Calculated properties

At the r2SCAN level, silver diffusion by exchange with a vacancy in zirconium diboride (P6/mmm) (substitutional on the Zr site, paired with V_Zr) (remark: not checked against measurements; may not be converged with the cell's size) shows a solute–vacancy binding energy (positive = attractive) of 0.02 eV.
At the PBEsol on r2SCAN geometries level, cadmium diffusion by exchange with a vacancy in Ti2CN (I4_1/amd) (atomically ordered alloy, impurity substituting for titanium and paired with a vacant titanium site) (remark: not checked against measurements) shows a solute–vacancy binding energy (positive = attractive) of 0.04 eV.
According to optB86b-vdW on r2SCAN geometries, manganese diffusion by exchange with a vacancy in molybdenum monocarbide (P-6m2) (substitutional on the Mo site, paired with V_Mo) (remark: not checked against measurements) has a solute–vacancy binding energy (positive = attractive) of 0.11 eV.
At the RPBE on r2SCAN geometries level, lanthanum diffusion by exchange with a vacancy in pentatitanium trisilicide (P6_3/mcm) (substitutional on the Ti site, paired with V_Ti) (remark: not checked against measurements) shows a solute–vacancy binding energy (positive = attractive) of 0.42 eV.